Sr4ZnIn3 [P4/mmm], (110) surface, 11.1 Å film by GGA-PBEsol -> E_vac − E_F 2.84 eV
MoPAs [C2/m], Te_P center, site fraction 1/12 by PET-OMat-S (machine-learned potential) -> substitutional energy 1.52 eV